Computed values

Compound, Space group, Case, Theory, Remark, (2+/+) charge transition level above the VBM [eV], (2+/+) charge transition level below the CBM [eV], (+/0) charge transition level above the VBM [eV], (+/0) charge transition level below the CBM [eV]
MgZn3Se4, P-43m, "Mo on Zn's site, an ordered alloy", HSE06, less sure for a partly filled d or f shell; the host's gap may be too narrow, 0.83, 1.81, 1.60, 1.04